We ran PET-MAD-S 1.6 (machine-learned potential) on Mg2ZnS2Se(110) (space group Cmc2_1, no. 36) (t_film = 18.0 Å) and found that its surface energy is 0.50 J/m2.
When the (100) surface of HfNi2Si2 (space group I4/mmm) (3.7 Å film) is calculated with DFT (PBEsol), the surface energy is 2.31 J/m2.
We ran hybrid DFT (HSE06) on Sr2CaP4(010) (space group Fdd2, no. 43) (t_film = 12.8 Å) and found that its surface energy is 0.52 J/m2.
When Sc3Zn4Al2(001) (space group C2/m, no. 12) (t_film = 14.5 Å) is calculated with hybrid DFT (HSE06) (remark: doubtful: it includes the strain energy of another functional's geometry), the surface energy is 1.24 J/m2.
We ran PET-OMAD-S (machine-learned potential) on the (10-11) surface of CaTiO3 (space group R-3) (4.4 Å film) and found that its surface energy is 0.94 J/m2.
When Cu7Al(11-20) (space group R-3m, no. 166) (t_film = 6.4 Å) is calculated with DFT (r2SCAN), the surface energy is 1.59 J/m2.
We ran DFT (LDA) on KLiZnTe2(110) (space group C2/m, no. 12) (t_film = 8.3 Å) (remark: doubtful: it includes the strain energy of another functional's geometry) and found that its surface energy is 0.58 J/m2.
When BaSiSe3(001) (space group C2/m, no. 12) (t_film = 21.3 Å) is calculated with r2SCAN+SOC (remark: doubtful: it includes the strain energy of another functional's geometry), the surface energy is 0.16 J/m2.
When half-Heusler TaCoSn(110) (space group F-43m, no. 216) (t_film = 10.4 Å) is calculated with DFT (PBEsol), the surface energy is 2.49 J/m2.
When TaPt(101) (space group P4/mmm, no. 123) (t_film = 18.4 Å) is calculated with r2SCAN+SOC, the surface energy is 2.42 J/m2.
When FeAs4(001) (space group C2/m, no. 12) (t_film = 9.3 Å) is calculated with hybrid DFT (HSE06) (remark: doubtful: it includes the strain energy of another functional's geometry), the surface energy is 1.64 J/m2.
When the (010) surface of Ga3AlBAs5 (space group Cm) (3.9 Å film) is calculated with MACE-MPA-0 (machine-learned potential), the surface energy is 0.48 J/m2.
When ScHfCu(100) (space group P4/nmm, no. 129) (t_film = 4.7 Å) is calculated with DFT (PBEsol), the surface energy is 1.86 J/m2.
We ran hybrid DFT (HSE06) on Pd6Ga8Al(0001) (space group R-3, no. 148) (t_film = 10.3 Å) (remark: doubtful: it includes the strain energy of another functional's geometry) and found that its surface energy is 1.30 J/m2.
When InSn2Se4(110) (space group I-42d, no. 122) (t_film = 10.4 Å) is calculated with MS-B86bl (remark: doubtful: it includes the strain energy of another functional's geometry), the surface energy is 0.26 J/m2.
When Sr2CdSb2(110) (space group Cmc2_1, no. 36) (t_film = 9.1 Å) is calculated with HSE12 (remark: doubtful: it includes the strain energy of another functional's geometry), the surface energy is 0.74 J/m2.
We ran SOGGA on AlNbO4(010) (space group C2/c, no. 15) (t_film = 5.0 Å) (remark: doubtful: it includes the strain energy of another functional's geometry) and found that its surface energy is 1.66 J/m2.
We ran hybrid DFT (HSE06) on the (100) surface of InSnBi (space group I4mm) (9.0 Å film) (remark: doubtful: it includes the strain energy of another functional's geometry) and found that its surface energy is 0.37 J/m2.
We ran DFT (PBEsol) on V2Sn(110) (space group I4/mmm, no. 139) (t_film = 11.4 Å) and found that its surface energy is 1.65 J/m2.
We ran DFT (PBEsol) on AgCu5(010) (space group Amm2, no. 38) (t_film = 5.3 Å) and found that its surface energy is 1.64 J/m2.
When TiNbCN(110) (space group I4_1md, no. 109) (t_film = 4.6 Å) is calculated with r2SCAN+SOC (remark: doubtful: it includes the strain energy of another functional's geometry), the surface energy is 3.25 J/m2.
When Mg5Bi(10-10) (space group R32, no. 155) (t_film = 4.8 Å) is calculated with DFT (r2SCAN), the surface energy is 0.59 J/m2.
When CaHg2(11-20) (space group P6/mmm, no. 191) (t_film = 12.2 Å) is calculated with DFT (PBEsol), the surface energy is 0.86 J/m2.
We ran DFT (r2SCAN) on Cd4ZnS4Se(010) (space group Imm2, no. 44) (t_film = 8.1 Å) and found that its surface energy is 0.43 J/m2.
When Rb5Au3O2(100) (space group Pbam, no. 55) (t_film = 11.0 Å) is calculated with PET-MAD-S 1.6+D3(BJ) (machine-learned potential), the surface energy is 0.43 J/m2.
We ran DFT (PBEsol) on Ag2GeSSe2(010) (space group Cmc2_1, no. 36) (t_film = 10.7 Å) and found that its surface energy is 0.22 J/m2.
When TaNiGe(001) (space group Pnma, no. 62) (t_film = 7.1 Å) is calculated with HSEsol (remark: doubtful: it includes the strain energy of another functional's geometry), the surface energy is 2.97 J/m2.
We ran DFT (r2SCAN) on AgS2(001) (space group Pa-3, no. 205) (t_film = 9.2 Å) and found that its surface energy is 0.32 J/m2.
When ScNb2B6(10-10) (space group P6/mmm, no. 191) (t_film = 18.6 Å) is calculated with PET-MAD-S 1.6 (machine-learned potential), the surface energy is 3.55 J/m2.
We ran hybrid DFT (HSE06) on Y3ScAg2(110) (space group P4/mmm, no. 123) (t_film = 10.0 Å) (remark: doubtful: it includes the strain energy of another functional's geometry) and found that its surface energy is 0.98 J/m2.
We ran SevenNet-0 (machine-learned potential) on AuCuF6(010) (space group P2_1/c, no. 14) (t_film = 8.3 Å) and found that its surface energy is 0.34 J/m2.
We ran DFT (PBEsol) on the (101) surface of Ta4IrCo (space group P4/mcc) (5.9 Å film) and found that its surface energy is 2.96 J/m2.